DFT results

According to HSE06, NaBaSb in P-62m has a calculated E_g^dir of 1.35 eV. According to HSE06, Pb(OH)2 in C2/c has a calculated E_g^dir of 3.83 eV. At the HSE06 level, K3(BH4)Cl2 in I-4m2, tetragonal shows a calculated E_g^dir of 6.86 eV. At the r2SCAN+rVV10 level, NaBa4Nb3S12 in P1, triclinic shows a calculated E_g^dir of 2.57 eV. At the HSE06 level, MgInBr3 in Cmcm, orthorhombic shows a calculated E_g^dir of 3.64 eV. At the HSE06 level, NaSnIBr2 in Cc shows a calculated E_g^dir of 2.72 eV. At the HSE06 level, SrCd(SeCN)4 in P-1, triclinic shows a calculated E_g^dir of 4.03 eV. At the HSE06+D3 level, AgHg2Te2I in Imm2, orthorhombic shows a calculated E_g^dir of 0.66 eV, a theoretical density of 7.27 g/cm3 and an energy above the convex hull of competing phases of 69 meV atom⁻¹. At the HSE06 level, NaInSi2As4 in I-4, tetragonal shows a calculated E_g^dir of 0.89 eV. According to HSE06, CsCuS2 in Cmcm, orthorhombic has a calculated E_g^dir of 1.80 eV. At the r2SCAN+rVV10 level, CsHfF5 in P4/m, tetragonal shows a calculated E_g^dir of 7.45 eV. At the HSE06 level, KAlF4 in Cm shows a calculated E_g^dir of 9.38 eV. According to HSE06, Cs3PSe4 in Pnma, orthorhombic has a calculated E_g^dir of 3.01 eV. At the HSE06 level, CsHgCl3 in P4/mbm, tetragonal shows a calculated E_g^dir of 2.24 eV. According to r2SCAN, SrZrO3 in R-3c has a calculated E_g^dir of 4.33 eV. According to HSE06, RbSmSe2 in R-3m, rhombohedral (remark: 4f levels left out) has a calculated E_g^dir of 3.32 eV.